First-principles data

formula  symmetry  case  method  remark  result
In2AlGaSb3As  Amm2, #38  -  DFT-LDA  -  energy of formation -0.16 eV per atom
CoNi2Cu  P4mm, #99  -3% biaxial strain parallel to (001)  DFT-LDA  -  net moment 0.61 μB per atom
AlMoN2  P-3m1, #164  -  DFT (PBE)  -  volume 9.3 Å³ per atom
Pt7Au  Fm-3m, #225  -  EAM (force field)  -  bulk modulus 267 GPa
Mo2Ag2Cu  I4mm, #107  applied [100]–[001] shear of +6.75%  DFT (PBEsol)  -  computed band gap 0.00 eV
WNiAl10  P312  -  PET-OMat-S (machine-learned potential)  -  energy of formation -0.11 eV per atom
GaAl3N4  P-43m, #215  applied [001]–[110] shear of +5.4%  r2SCAN meta-GGA  doubtful: the result may have an error that comes from the set-up or the analysis  mean electron mass 0.41 electron masses
Li2Ga2SSe3  P3m1, #156  in the In2Ga2SSe3 lattice  PBE+D3(BJ)  -  computed smallest direct gap 0.346 eV